Simulation summary

amorphous InGaZnO_x (In/Ga/Zn molar ratio 1/3/2), In atom (bonded to 6 O; 2.43 Å from the defect) at an O vacancy (charge 0; the missing O was bonded to 1 In and 3 Ga; nearest metals Ga at 1.4 Å, Ga at 1.5 Å, Ga at 2.4 Å, In at 2.4 Å and Ga at 3.2 Å) by HSE06 on r2SCAN geometries (remark: such values missed their lab check, which had only other elements; a learned potential made the glass) -> C_Q(¹¹⁵In) -195 MHz
reaction Sc(Cp)* → Sc* + (Cp)* on Sc/Si-terminated ScSi(010) (axes c < a < b) by r2SCAN+rVV10//rev-vdW-DF2 (remark: the same calculation in rev-vdW-DF2 missed its lab check; the program warned about an electronic state; DFT didn't follow the whole path) -> forward activation barrier from the adsorbed reactant 1.42 eV
the Σ3 (44-5)/(-2-27)[1-10] asymmetric tilt grain boundary in fcc Al by r²SCAN (remark: not checked against measurements) -> work of decohesion to relaxed, pristine free surfaces 1.58 J/m2, work of separation of the perfect crystal along the grain boundary planes 2.09 J/m2
a-InGaZnO<sub>4</sub> at a low density of 5.53 g/cm³, O atom (bonded to 1 In, 1 Ga and 1 Zn at 1.83 to 2.11 Å) (the higher in coupling of 2 such), defect-free quenched configuration #4 by r2SCAN with semicore states (remark: such values missed their lab check; a learned potential made the glass) -> nuclear quadrupole coupling constant C_Q of ¹⁷O 5.36 MHz
α-quartz SiO2(0001) with 9.7 geminal silanols per nm², then modified (OH replaced by F: 6.3 per nm²), recoil ejection of SiF2 from the surface, single trajectory, recoil energy 17.77 eV, whole SiF<sub>2</sub> group kicked along the outward surface normal, 2 Si–O bonds to the surface, group's Si atom 1.28 Å below the topmost atom, 1.44 nm² cell, 0 K by r2SCAN molecular dynamics (remark: may be off, as the trajectory didn't conserve energy well) -> height gain of the SiF<sub>2</sub> after 278.23 fs 3.51 Å, height gain of the SiF<sub>2</sub> after 344.23 fs 4.01 Å
amorphous indium zinc oxide with an atomic In:Zn ratio of 1:5, O atom (bonded to 4 Zn; 3.19 Å from the defect) at interstitial H (charge +1; as a hydroxyl; nearest metals Zn at 2.5 Å, Zn at 2.5 Å, Zn at 2.6 Å, Zn at 2.7 Å and Zn at 2.8 Å) by r²SCAN (remark: such values missed their lab check; a learned potential made the glass; includes a lasting rearrangement of the glass) -> nuclear quadrupole coupling constant C_Q of ¹⁷O 3.30 MHz, asymmetry parameter of the nuclear quadrupole interaction 0.62
SiH2I2 adsorbed on Ni/Si-terminated NiSi(010) (axes b < a < c) by optB88-vdW//rev-vdW-DF2 (remark: the same calculation in rev-vdW-DF2 missed its lab check on binding energies; some starts fell apart, so it may be short-lived) -> ΔG of adsorption at 200 °C and a pressure of 10 Pa, harmonic adsorbate model 0.12 eV, ΔG of adsorption at 300 °C and a pressure of 10 Pa, harmonic adsorbate model 0.39 eV, ΔG of adsorption at 400 °C and a pressure of 10 Pa, harmonic adsorbate model 0.65 eV
Ir(211) with adsorbed CF<sub>3</sub>C(O)O by rev-vdW-DF2 -> Bader net charge Q<sub>ads</sub> -0.55 e, ΔΦ upon adsorption (1 adsorbate per 1.09 nm²) 0.21 eV, highest harmonic vibrational frequency of the adsorbate 1521 cm^-1
amorphous In2O3, O atom (of a hydroxyl; neighbours In at 2.23 Å (which has 6 O), In at 2.28 Å (6 O), In at 2.38 Å (6 O), In at 2.58 Å (6 O); H at 0.970 Å; 0.97 Å from the defect) at interstitial H (charge +1; as a hydroxyl; nearest metals In at 2.5 Å, In at 2.5 Å, In at 2.6 Å, In at 2.7 Å and In at 2.8 Å) by HSE06 on r2SCAN geometries (remark: such values missed their lab check; a learned potential made the glass) -> nuclear quadrupole coupling constant C_Q of ¹⁷O -4.75 MHz, asymmetry parameter of the nuclear quadrupole interaction 0.09
substitutional N on the O site in a Mo(110)/monoclinic HfO<sub>2</sub>(010)/Mo(110) stack with 5.6 excess O atoms per nm², interface #1, 7.3 Å from the electrode's outermost atomic layer, in the monoclinic phase of HfO<sub>2</sub>, CN = 3 (Hf), 9.4×10¹³/cm² by HSE06 (remark: one site in one model) -> charge state at the electrode Fermi level -1 e, number of electrons donated to the metal gate by the defect, Bader partitioning -0.40, distance from the N atom to its nearest bonded neighbour, Hf 1.99 Å, Bader charge of the N atom -1.70 e
Sr-site-substituted SrTiO<sub>3</sub> in the perovskite structure (5 Ba per 8 f.u.), single quasirandom supercell with Cm symmetry at zero stress by r2SCAN+rVV10 (remark: not checked against measurements) -> Ba effective coordination number 11.9, maximum Ba displacement from the ideal position 0.08 Å, mean bond distance around Ti 1.955 Å, minimum Ti bond distance d<sub>min</sub> 1.867 Å, Ti effective coordination number 5.5, maximum Ti displacement from the ideal position 0.17 Å
Rh(111) with adsorbed Al(CH<sub>3</sub>)Cl by optB88-vdW//rev-vdW-DF2 (remark: the same calculation in rev-vdW-DF2 missed its lab check; some starts fell apart, so it may be short-lived) -> energy of formation from Al(s), CH<sub>4</sub>(g), HCl(g) and H<sub>2</sub>(g) -2.66 eV
Ti<sub>6</sub>Si<sub>2</sub>B (No. 189), relaxed using the r2SCAN functional by r²SCAN -> Sharvin conductance per unit area through the (0001) plane 0.714 ×10¹⁵ S/m², Sharvin conductance per unit area through the (10-10) plane 0.240 ×10¹⁵ S/m², Sharvin conductance per unit area through the (11-20) plane 0.250 ×10¹⁵ S/m², Sharvin conductance per unit area through the (10-11) plane 0.627 ×10¹⁵ S/m²
reaction [Ga(H<sub>2</sub>O)<sub>6</sub>]³⁺ + C<sub>2</sub>H<sub>7</sub>NO ⇌ [Ga(C<sub>2</sub>H<sub>7</sub>NO)(H<sub>2</sub>O)<sub>4</sub>]³⁺ + 2 H<sub>2</sub>O in aqueous solution, ligand, in any protonation state: ethanolamine by r2SCAN-D4/SMD//B3LYP-D4 with 12 explicit outer waters (remark: the same calculation in ωB97M-V/SMD missed its lab check; the method's mean absolute error on like measurements is 1.9 log units) -> log₁₀ K<sub>bind</sub> (25 °C) 7.4
superlattice built from repeated rutile TiO<sub>2</sub>/GeO<sub>2</sub> (001) bilayers, alternating 7 and 1 cation layers, stress-free, space group C2/m by PBEsol (remark: not checked against measurements) -> lowest Γ-point optical phonon frequency (24-atom cell, no LO-TO splitting) 56 cm^-1, ω<sub>max</sub>(Γ) (optical modes, 24-atom cell, no LO-TO splitting) 798 cm^-1
Se vacancy with added H near the interface of amorphous HfO2 on monolayer WSe2, d = 1.6 Å from interface 1 into ML WSe<sub>2</sub> by HSE06+D3(BJ) (remark: one site in one model; the passivant doesn't stay bonded at the defect; its depth differs with its charge; not checked against measurements) -> binding energy (positive if bound) relative to interstitial H 0.3 Å into the monolayer WSe2 (Fermi level at the VBM of monolayer WSe2) -0.42 eV
2H-MoS<sub>2</sub> (No. 194), lanthanum-for-molybdenum substitution by HSE06 (remark: a charge may not be stable; not checked against measurements) -> lowest thermodynamically stable charge state -3 e
aqueous-phase Si–O bond scission by HF + H<sub>3</sub>O⁺ in the SiO<sub>2</sub> model cluster Si(OSiH<sub>3</sub>)<sub>2</sub>(OH)-OH, 3 additional explicit water molecules, 1 M preassociated etchant, associative pathway by ωB97M-V/SMD//B3LYP-D4 (remark: this method missed its lab check) -> ΔE(IM3, adduct) relative to separated reactants -30.5 kJ/mol, electronic energy of TS4 (H transfer) relative to the separated reactants -28.3 kJ/mol, electronic energy change from the separate reactants to the fourth intermediate (adduct) -61.0 kJ/mol, electronic energy of TS5 (Si–O bond cleavage) relative to the separated reactants -48.4 kJ/mol, electronic energy of the exit-channel complex relative to the separated-reactant asymptote -69.3 kJ/mol
process e⁻ + BCl(NH<sub>3</sub>) → B(NH<sub>3</sub>)⁻ + Cl (DEA, gas phase, product anion as loosely associated fragments) by CCSD(T)//ωB97X-D3(BJ) (remark: not checked against measurements) -> reaction threshold energy from thermochemistry at 0 K 1.22 eV
fluorinated monoclinic HfO2(-111), with 18.3 F per nm², I atom (in HfI3; bonded to Hf; one of 3 alike) of reacted HfI4 (split into HfI3 (on F) and I (on Hf)), coverage 0.76 per nm² by PBEsol ΔSCF on r2SCAN+rVV10 geometries (remark: not checked against measurements; the surface is metastable, as it has a lower form; other products may be lower) -> E<sub>B</sub>(I 3d5/2) − E<sub>B</sub>(I 3d5/2, I bonded to Hf in HfI<sub>4</sub> gas) -1.19 eV
Mo(110)-(2×1)-O (θ = 1/2, 3-fold hollow sites), Cl atom (bonded to 3 Mo of the surface) of reacted SiHCl3 (split into Cl2HSi (on O) and Cl (on Mo)), 0.89 nm⁻² coverage by r2SCAN+rVV10 (remark: other products may be lower) -> shortest Cl(adsorbate)–Mo(surface) bond length 2.49 Å, Cl-Mo bond length to surface (max) 2.65 Å, perpendicular height above the outermost heavy atom of the adsorbate-free substrate 0.8 Å
gas-phase reaction SiCl3(OSiH3) → SiCl2(OSiH3) + Cl by CCSD(T)//PBE0-D3(BJ) -> bond dissociation enthalpy, ΔH_298 466.1 kJ/mol
C (No. 227), ordered Ga-for-C substitution (1 per 16 C sites), C<sub>15</sub>Ga (F-43m), uncharged cell, pure shear stress on (111) along [11-2], other stresses zero by RPBE -> shear force per unit deformed area at 1.4% shear strain 3.39 GPa, shear force per unit deformed area at 3.5% shear strain 8.74 GPa, shear force per unit deformed area at 7% shear strain 18.0 GPa, shear force per unit deformed area at 10.5% shear strain 26.9 GPa, shear force per unit deformed area at 14% shear strain 35.1 GPa, shear force per unit deformed area at 17.5% shear strain 42.1 GPa
substitutional In on the Ta site in amorphous Ta<sub>4</sub>N<sub>5</sub>, averaged over the different sites by RPBE on r2SCAN geometries (remark: not checked against measurements; a learned potential made the glass) -> substitution energy relative to bulk In and bulk Ta 3.15 eV
H-covered Si(001)-2×1 with rebonded SB steps, reaction H* + H* → H2(g) (recombinative desorption) at the two atoms of the upper terrace's last dimer (Ge-H and Ge-H), 4.73 nm² cell by transition-state theory on RPBE//r2SCAN+rVV10 (remark: r2SCAN+rVV10 missed its lab check on barriers) -> log₁₀ of the first-order rate constant for barrier crossing at 400 °C, in s⁻¹ 0.6, log₁₀ of the first-order rate constant for barrier crossing at 600 °C, in s⁻¹ 3.7, log₁₀ of the first-order rate constant for barrier crossing at 800 °C, in s⁻¹ 5.6, log₁₀ of the first-order rate constant for barrier crossing at 1000 °C, in s⁻¹ 6.9
rhombohedral BaTiO<sub>3</sub>, fluorine-for-oxygen substitution, using elemental reference phases for the atomic chemical potentials by rev-vdW-DF2 with HSE06 band edges (remark: not checked against measurements) -> formation energy with the Fermi level at midgap -1.79 eV, most stable charge state with the Fermi level at midgap 1 e
wz-GaN with a cation-site In concentration of 33.3%, no applied stress, one SQS realization with cell contents Ga<sub>32</sub>In<sub>16</sub>N<sub>48</sub> by r2SCAN+rVV10 -> cell volume per cation 25.15 Å^3, c-to-a ratio 1.623, ⟨u⟩ 0.3776
reaction Hf(N(CH3)2)2* + H* → Hf(N(CH3)2)* + HN(CH3)2* on Si-terminated HfSi(210) (axes b < c < a) by rev-vdW-DF2 (remark: this method puts whole depositions too far uphill) -> surface reaction energy ΔE, each adsorbate in its own cell 0.65 eV
wurtzite ZnO (P63mc), vacancy of O next to interstitial H, net spin 0 μB at charge +3 and 1 μB at charge +2, in a metastable form at charge +3 by r²SCAN (remark: one charge is never the lowest (negative U); the pair isn't bound at some charges; one vibration describes it poorly; such barriers missed their lab check, and real ones can be far lower) -> classical hole capture barrier at charge +2 from the configuration coordinate diagram 0.15 eV
a free-standing (011) film of 8 cation layers cut from polar orthorhombic (Pca21) ZrO2, polar axis c, with 3 × (O replaced by 2 F) on each face per 38 Å² cell by r2SCAN+rVV10 (remark: not checked against measurements) -> average cation Bader charge in cation layer 1 (counted from the positive polar surface) 2.76 e, average cation Bader charge in cation layer 2 (counted from the positive polar surface) 2.71 e, average cation Bader charge in cation layer 3 (counted from the positive polar surface) 2.68 e, average cation Bader charge in cation layer 4 (counted from the positive polar surface) 2.68 e, average cation Bader charge in cation layer 5 (counted from the positive polar surface) 2.69 e, average cation Bader charge in cation layer 6 (counted from the positive polar surface) 2.68 e
amorphous In-Ga-Zn oxide (In:Ga:Zn = 2:2:1), In atom (with a share of the trapped electrons; neighbours O at 2.13, 2.22 and 2.32 Å; nearest metal In at 2.77 Å; 4.4 Å from the defect) at interstitial H (charge -1; as a hydroxyl; nearest metals In at 2.5 Å, In at 2.7 Å, Ga at 2.8 Å, In at 2.8 Å and In at 2.9 Å) by HSE06 on r2SCAN geometries (remark: such values missed their lab check, which had only other elements; a learned potential made the glass; metals trap two of the electrons, and in HSE06 such forms are almost never as stable as charge +1) -> C_Q(¹¹⁵In) -342 MHz, asymmetry parameter of the nuclear quadrupole interaction 0.46
α-Al2O3 (R-3c), vacancy of O next to a vacancy of O, charge 0, atom: Al with 4 O at 1.87 to 2.06 Å, 1.7 Å from the defect by PBEsol ΔSCF on r2SCAN geometries (remark: such values missed their lab check, which had only other elements) -> ΔE<sub>B</sub>(Al 2p) relative to the perfect crystal -0.78 eV